First-principles data

[DD-r2SCANH with spin-orbit coupling] Mg2In2Se5 [C2, #5]: calculated band gap = 2.78 eV
[GW (G0W0 from r2SCAN)] CsGaSe2-mC16 [C2/c, #15], start: r²SCAN: calculated band gap = 4.35 eV
[GW (G0W0 from r2SCAN)] Cs2HgSnPo4 [I-42m, #121], start: r²SCAN: calculated band gap = 1.15 eV
[r2SCAN+rVV10] CaHfO2(OH)2 [P21212, #18]: calculated band gap = 5.47 eV
[DFT-PBE] LiCoPdF6 [P-31c]: calculated band gap = 0.87 eV
[DFT-r2SCAN] U2ReIr [Pmm2, #25]: calculated band gap = 0.00 eV
[DFT-HSE06] 2H-lead(II) iodide: calculated band gap = 2.93 eV [expt.: band gap 2.55 eV (2H, single crystal, 4.5 K, extrapolated from n = 2, 3 exciton lines, E perpendicular to c, exciton series limit)]
[DFT-HSE06] Cs2AuSn [P-42m]: calculated band gap = 1.01 eV
[DFT-HSE06] TlFeO2 [I-42d]: calculated band gap = 3.23 eV
[GW (G0W0 from r2SCAN)] hafnium germanate (HfGeO4) [I41/a, #88]: calculated band gap = 6.82 eV
[DFT-HSE06] Rb2MgI4 [I4/mmm, #139]: calculated band gap = 3.53 eV
[DFT-r2SCAN] LiSc2Mo2N5 [P63/mmc, #194], no spin: calculated band gap = 0.00 eV
[DFT-HSE06] MgTaO2N [P-1]: calculated band gap = 4.42 eV
[DFT-HSE06] tetragonal silicon disulfide: calculated band gap = 4.20 eV
[DFT-HSE06] SiH2Cl2 [Pbcn, #60]: calculated band gap = 6.90 eV
[r2SCANh] La3CdAlS7 [P63, #173]: calculated band gap = 3.39 eV
[DFT-HSE06] LaMoBO6 [P21, #4]: calculated band gap = 5.56 eV
[DFT-HSE06] LuAlTeO6 [P312, #149]: calculated band gap = 5.49 eV
[DFT-HSE06] KNi2F5 [C2/m, #12]: calculated band gap = 6.24 eV
[DD-r2SCANH with spin-orbit coupling] Ba2NI [R-3m]: calculated band gap = 2.36 eV
[DFT-HSE06] LiCu3HfS4 [P-43m, #215]: calculated band gap = 3.22 eV
[r2SCAN+rVV10] Rb4PdC16Br6 [Cm, #8]: calculated band gap = 0.07 eV
[r2SCANh] LiCaP7 [Pna21, #33]: calculated band gap = 2.48 eV
[DFT-r2SCAN] RbKYTaO5 [P4/nmm, #129]: calculated band gap = 4.00 eV